Computed values

compound; system; functional; remark; result
bare monoclinic ZrO2(-111); "surface Zr atom (bonded to 6 O, and to Cl of the adsorbate; 1.3 Å below the adsorbate-free surface's top heavy atom; one of 4 alike) beside reacted PCl3 (split into Cl2P (on O and Zr) and Cl (on Zr)), coverage 0.75 per nm²"; r2SCAN ΔSCF on r2SCAN+rVV10 geometries; "its lab check passed, but had no case like this; its calibration, in a metal, may not carry over; other products may be lower; less sure for a transition metal in a compound"; Zr 3d5/2 core ionization energy (relative to the vacuum level of the surface with no adsorbate, calibrated using one experimental peak) 186.82 eV
indium gallium oxide (amorphous, 3 In per 1 Ga); "In atom (bonded to 5 O; 3.71 Å from the defect) at interstitial H (charge -1; as H on metal; nearest metals In at 1.8 Å, In at 2.1 Å, In at 2.8 Å, In at 2.9 Å and In at 3.5 Å)"; DFT (r2SCAN); "not checked against measurements; a learned potential made the glass; usually not the lowest form at this charge; without the cell's charged background, about 0.2 eV higher per unit of positive charge; with the core hole its sign may differ"; "initial-state In 1s core-level binding energy shift relative to the In average in the defect-free film 0.44 eV; change in the atom's initial-state In 1s binding energy on introducing the defect 0.07 eV"